NiAgCuAl [No. 47], (001) plane strained biaxially by +2%
functional: mBEEF
mean density of states in a window of roughly ±0.2 eV centred on E_F: 0.399 states/eV per atom
average v_F: 6.215 10⁵ m/s
mean biaxial stress (tension positive): 3.354 GPa

TaWS4 [No. 187]
functional: rev-vdW-DF2
V/N: 18.6 Å3/atom

Pt5Al [No. 65]
functional: MS-B86bl
remark: doubtful: it includes the strain energy of another functional's geometry
formation energy per atom: -0.51 eV/atom

Ga4B3N7 [No. 146]
functional: MACE-MPA-0 (machine-learned potential)
lowest ω_opt(Γ) (< 0 if imaginary): 164.2 cm-1

LaLiCu2Ni2 [P-3m1], +2% biaxial strain in the (10-10) plane
functional: r2SCAN
cell length c: 6.773 Å
theoretical density: 6.750 g cm⁻³
mean nearest-neighbour (NN) spacing: 2.495 Å
d_min(La–first shell): 2.971 Å
maximum first-shell La–neighbour separation r_max: 3.387 Å
lattice strain perpendicular to the (10-10) planes: -1.990 %

Cu2HfS2Se [No. 12]
functional: PET-OMAD-S (machine-learned potential)
remark: without LO-TO splitting
top zone-centre optical mode: 349 cm-1

InAl3AsSb3 [Amm2]
functional: PBEsol
remark: without LO-TO splitting
top zone-centre optical mode: 338 cm-1

Ni3Sn [Fm-3m]
functional: r2SCAN-L
mean density of states in a window of roughly ±0.2 eV centred on E_F: 0.708 states/eV per atom
average v_F: 4.628 10⁵ m/s